First-principles data

Sc2Te3 in R-3 by G0W0@r2SCAN -> least direct gap by G0W0 from r2SCAN 1.47 eV, excess of the least direct gap over the band gap by G0W0 from r2SCAN 0.11 eV
CdLi6Ge3Te2Se4S4 in Pc, no. 7 by derived from HSE06, and from the study of doping limits (r2SCAN, against HSE06's band edges) -> span between the two doping limits 0.86 eV
Sn2Pd2Ir2Hf4SbAs in C2, no. 5 by DFT (r2SCAN) -> shear modulus 67 GPa, Young's modulus 175 GPa
TiGe2O4 in P42/mbc, no. 135 by DFT (r2SCAN) -> shear modulus 30 GPa, Young's modulus 81 GPa
Ti7C6N in Immm, no. 71 by DFT (r2SCAN) -> formation energy -1.1 eV per atom
Cs2AuH2 (cesium gold hydride) in I4/mmm, no. 139 by r2SCAN+rVV10 (remark: the magnetic order is undecided) -> largest atomic moment 0.02 μB, magnetisation 0.03 T, size of the spin polarisation at Fermi level 29 %
lead chloroiodide (PbICl) in P4/nmm, no. 129 by r2SCAN+rVV10 -> magnetic moment 0.0 μB per atom
MgTlLiNaSbSe4 in R3m, no. 160 by DFT (r2SCAN) -> bulk modulus 37 GPa